Computed values

1. alpha-quartz germanium(IV) oxide, Y–F complex (Y(Ge)–F(O)), charge +1, spin 1/2, about C1 symmetry, nucleus: F with 1 Ge at 1.82 Å and 1 Y at 2.19 Å, part of the defect, 2.94 Å from the atom with the most spin: DD-PBE0 on HSE06 geometries isotropic ¹⁹F hyperfine coupling constant -4.65 MHz, anisotropic hf coupling A_aniso of ¹⁹F (A∥ = A_iso + 2A_aniso) 2.20 MHz, Voronoi atomic spin population ρ -0.001 electrons